Calculated properties

At the HSE06 + spin-orbit coupling level, the yttrium bismuth selenide YBiSe₃ (space group R3m) shows a m_e* (lightest direction) of 0.38 m_e, a largest eigenvalue of the electron effective-mass tensor of 0.83 m_e, an electron effective mass for density of states calculations of 0.63 m_e, an effective density of states in the conduction band at 300 K of 1.3e+19 cm^-3, an effective mass of a hole (m*_h) of 0.55 m_e and a hole effective mass along the lightest direction of 0.45 m_e. At the HSE06 level, the ruthenium oxide Ru₂O₅ (space group C2/c) shows a m_e* (lightest direction) of 0.37 m_e, a largest eigenvalue of the electron effective-mass tensor of 1.5 m_e, an electron effective mass for density of states calculations of 1.4 m_e, an effective density of states in the conduction band at 300 K of 4.4e+19 cm^-3, an effective mass of a hole (m*_h) of 2.5 m_e and a hole effective mass along the lightest direction of 1.7 m_e. At the HSE06 level, Ba₂PdO₂F₂ (space group I4/mmm) shows a m_e* (lightest direction) of 0.15 m_e, an electron effective mass for density of states calculations of 0.92 m_e, an effective density of states in the conduction band at 300 K of 2.2e+19 cm^-3, an effective mass of a hole (m*_h) of 2.1 m_e, a hole effective mass along the lightest direction of 1.4 m_e and a m*_DOS,h of 7.6 m_e. At the HSE06 level, 2H-TaSe₂ (space group P6₃/mmc) shows a m_e* (lightest direction) of 1.3 m_e, a largest eigenvalue of the electron effective-mass tensor of 6.5 m_e, an electron effective mass for density of states calculations of 5.1 m_e, an effective density of states in the conduction band at 300 K of 2.9e+20 cm^-3, an effective mass of a hole (m*_h) of 1.5 m_e and a hole effective mass along the lightest direction of 1.2 m_e. At the HSE06 + spin-orbit coupling level, Bi₄As₂S₃ (space group P-3m1) shows a m_e* (lightest direction) of 0.15 m_e, a largest eigenvalue of the electron effective-mass tensor of 1.9 m_e, an electron effective mass for density of states calculations of 0.26 m_e, an effective density of states in the conduction band at 300 K of 3.2e+18 cm^-3, an effective mass of a hole (m*_h) of 0.29 m_e and a hole effective mass along the lightest direction of 0.20 m_e. According to HSE06, tetragonal CoSe (space group P4/nmm) has a m_e* (lightest direction) of 1.2 m_e, a largest eigenvalue of the electron effective-mass tensor of 4.4 m_e, an electron effective mass for density of states calculations of 2.8 m_e, an effective density of states in the conduction band at 300 K of 1.2e+20 cm^-3, an effective mass of a hole (m*_h) of 0.25 m_e and a hole effective mass along the lightest direction of 0.22 m_e. At the HSE06 level, the barium molybdenum sulfide BaMo₆S₈ (space group R-3) shows a m_e* (lightest direction) of 0.73 m_e, a largest eigenvalue of the electron effective-mass tensor of 0.98 m_e, an electron effective mass for density of states calculations of 1.9 m_e, an effective density of states in the conduction band at 300 K of 6.5e+19 cm^-3, an effective mass of a hole (m*_h) of 1.3 m_e and a hole effective mass along the lightest direction of 1.2 m_e. According to HSE06 + spin-orbit coupling, Ag₃SbSe₄ (space group I-42m) has a m_e* (lightest direction) of 0.085 m_e, a largest eigenvalue of the electron effective-mass tensor of 0.090 m_e, an electron effective mass for density of states calculations of 0.076 m_e, an effective density of states in the conduction band at 300 K of 5.3e+17 cm^-3, an effective mass of a hole (m*_h) of 0.70 m_e and a hole effective mass along the lightest direction of 0.65 m_e. At the HSE06 level, the strontium ruthenium oxide Sr₆Ru₃O₁₄ (space group P3) shows a m_e* (lightest direction) of 5.8 m_e, an electron effective mass for density of states calculations of 8.2 m_e, an effective density of states in the conduction band at 300 K of 5.8e+20 cm^-3, an effective mass of a hole (m*_h) of 40 m_e, a hole effective mass along the lightest direction of 18 m_e and a m*_DOS,h of 11 m_e. According to HSE06 + spin-orbit coupling, CuIn2AsSe2 (space group I-4m2) has a m_e* (lightest direction) of 0.059 m_e, a largest eigenvalue of the electron effective-mass tensor of 0.066 m_e, an electron effective mass for density of states calculations of 0.056 m_e, an effective density of states in the conduction band at 300 K of 3.3e+17 cm^-3, an effective mass of a hole (m*_h) of 0.68 m_e and a hole effective mass along the lightest direction of 0.66 m_e. According to HSE06, post-perovskite CaIrO₃ has a m_e* (lightest direction) of 2.0 m_e, an electron effective mass for density of states calculations of 7.6 m_e, an effective density of states in the conduction band at 300 K of 5.3e+20 cm^-3, an effective mass of a hole (m*_h) of 3.5 m_e, a hole effective mass along the lightest direction of 1.4 m_e and a maximum hole effective mass over all directions of 43 m_e. At the HSE06 level, the magnesium iridium oxide Mg₃IrO₆ (space group R-3) shows a m_e* (lightest direction) of 2.4 m_e, a largest eigenvalue of the electron effective-mass tensor of 2.5 m_e, an electron effective mass for density of states calculations of 4.5 m_e, an effective density of states in the conduction band at 300 K of 2.4e+20 cm^-3, an effective mass of a hole (m*_h) of 3.4 m_e and a hole effective mass along the lightest direction of 2.9 m_e. According to HSE06, the calcium niobium oxide CaNb₃O₈ (space group Cm) has a m_e* (lightest direction) of 0.50 m_e, a largest eigenvalue of the electron effective-mass tensor of 37 m_e, an electron effective mass for density of states calculations of 2.5 m_e, an effective density of states in the conduction band at 300 K of 9.7e+19 cm^-3, an effective mass of a hole (m*_h) of 2.7 m_e and a hole effective mass along the lightest direction of 0.98 m_e. At the HSE06 + spin-orbit coupling level, Cu₂ZnSnSe₃S (space group Cm) shows a m_e* (lightest direction) of 0.12 m_e, a largest eigenvalue of the electron effective-mass tensor of 0.13 m_e, an electron effective mass for density of states calculations of 0.11 m_e, an effective density of states in the conduction band at 300 K of 9.7e+17 cm^-3, an effective mass of a hole (m*_h) of 0.58 m_e and a hole effective mass along the lightest direction of 0.32 m_e. At the HSE06 + spin-orbit coupling level, stannite Cu2ZnGeSe4 (space group I-42m) shows a m_e* (lightest direction) of 0.11 m_e, a largest eigenvalue of the electron effective-mass tensor of 0.12 m_e, an electron effective mass for density of states calculations of 0.10 m_e, an effective density of states in the conduction band at 300 K of 8.5e+17 cm^-3, an effective mass of a hole (m*_h) of 0.64 m_e and a hole effective mass along the lightest direction of 0.60 m_e. According to HSE06 + spin-orbit coupling, CaAgP (space group P-62m) has a m_e* (lightest direction) of 0.038 m_e, a largest eigenvalue of the electron effective-mass tensor of 0.11 m_e, an electron effective mass for density of states calculations of 0.066 m_e, an effective density of states in the conduction band at 300 K of 4.2e+17 cm^-3, an effective mass of a hole (m*_h) of 0.11 m_e and a hole effective mass along the lightest direction of 0.042 m_e. According to HSE06, C₆ON₂S₄F (space group Cmc2₁) has a m_e* (lightest direction) of 0.31 m_e, a largest eigenvalue of the electron effective-mass tensor of 9.0 m_e, an electron effective mass for density of states calculations of 1.9 m_e and an effective density of states in the conduction band at 300 K of 6.8e+19 cm^-3. According to HSE06 + spin-orbit coupling, Cu2ZnGeTe4 (space group I-4) has a m_e* (lightest direction) of 0.26 m_e, a largest eigenvalue of the electron effective-mass tensor of 0.31 m_e, an electron effective mass for density of states calculations of 0.42 m_e, an effective density of states in the conduction band at 300 K of 6.9e+18 cm^-3, an effective mass of a hole (m*_h) of 0.38 m_e and a hole effective mass along the lightest direction of 0.37 m_e. At the HSE06 + spin-orbit coupling level, BiSb₃Te₆ (space group R3m) shows a m_e* (lightest direction) of 0.16 m_e, a largest eigenvalue of the electron effective-mass tensor of 2.1 m_e, an electron effective mass for density of states calculations of 0.41 m_e, an effective density of states in the conduction band at 300 K of 6.6e+18 cm^-3, an effective mass of a hole (m*_h) of 0.16 m_e and a hole effective mass along the lightest direction of 0.13 m_e. According to HSE06 + spin-orbit coupling, Cu2HgGeTe3S (space group Cm) has a m_e* (lightest direction) of 0.15 m_e, a largest eigenvalue of the electron effective-mass tensor of 0.22 m_e, an electron effective mass for density of states calculations of 0.17 m_e, an effective density of states in the conduction band at 300 K of 1.7e+18 cm^-3, an effective mass of a hole (m*_h) of 0.32 m_e and a hole effective mass along the lightest direction of 0.16 m_e. According to HSE06, Bi2IrO6 (space group Pc) has a m_e* (lightest direction) of 0.53 m_e, a largest eigenvalue of the electron effective-mass tensor of 29 m_e, an electron effective mass for density of states calculations of 1.5 m_e, an effective density of states in the conduction band at 300 K of 4.8e+19 cm^-3, an effective mass of a hole (m*_h) of 1.8 m_e and a hole effective mass along the lightest direction of 1.0 m_e. At the HSE06 + spin-orbit coupling level, Sb₄SiTe₇ (space group P-3m1) shows a m_e* (lightest direction) of 0.077 m_e, a largest eigenvalue of the electron effective-mass tensor of 1.4 m_e, an electron effective mass for density of states calculations of 0.14 m_e, an effective density of states in the conduction band at 300 K of 1.3e+18 cm^-3, an effective mass of a hole (m*_h) of 0.071 m_e and a hole effective mass along the lightest direction of 0.050 m_e. According to HSE06 + spin-orbit coupling, the mercury cadmium selenide HgCdSe₂ (space group P3m1) has a m_e* (lightest direction) of 0.057 m_e, a largest eigenvalue of the electron effective-mass tensor of 0.063 m_e, an electron effective mass for density of states calculations of 0.053 m_e, an effective density of states in the conduction band at 300 K of 3.1e+17 cm^-3, an effective mass of a hole (m*_h) of 0.77 m_e and a hole effective mass along the lightest direction of 0.63 m_e. At the HSE06 + spin-orbit coupling level, Cu₂HgSnTeSe₃ (space group Cm) shows a m_e* (lightest direction) of 0.054 m_e, a largest eigenvalue of the electron effective-mass tensor of 0.060 m_e, an electron effective mass for density of states calculations of 0.045 m_e, an effective density of states in the conduction band at 300 K of 2.4e+17 cm^-3, an effective mass of a hole (m*_h) of 0.53 m_e and a hole effective mass along the lightest direction of 0.33 m_e.